DFT (r2SCAN) predicts that a Co5 Ni7(010) slab (Cmmm) has a workfunction of 4.56 eV.
DFT (r2SCAN) predicts that the (111) surface of Li2CaO (P4/nmm) has a workfunction of 2.40 eV.
DFT (r2SCAN) predicts that an Al2 Hf3 Mo1(101̄0) slab (P3̄m1) has a workfunction of 3.83 eV.
DFT (r2SCAN) predicts that a Ni3 Rh8(101) slab (C2/m) has a workfunction of 4.57 eV.
DFT (r2SCAN) predicts that a Ga1 Sn9(100) slab (I4̄) has a workfunction of 4.15 eV.
DFT (r2SCAN) predicts that a Mo6 N4 Nb1(100) slab (C2/m) has a workfunction of 3.67 eV.
DFT (PBEsol) predicts that a Pt3 Ti5(112̄0) slab (P6₃/mcm) has a workfunction of 3.63 eV.
DFT (r2SCAN) predicts that a Heusler MgNi₂Sn(110) slab (ISPIN = 1) has a workfunction of 4.21 eV.
DFT (r2SCAN) predicts that the (101̄1) facet of ruthenium monoboride (RuB) (P6₃/mmc) has a workfunction of 4.97 eV.
DFT (r2SCAN) gives an As2 Ge4 Ni1(011) slab (Pnma) (ISPIN = 1) a workfunction of 4.74 eV.
DFT (r2SCAN) predicts that a Cu2 Ge1 Mn1(111) slab (I4/mmm) has a workfunction of 4.37 eV.
DFT (PBEsol) gives a B3 Be1 Ir1(010) slab (Pmn2₁) a workfunction of 4.59 eV.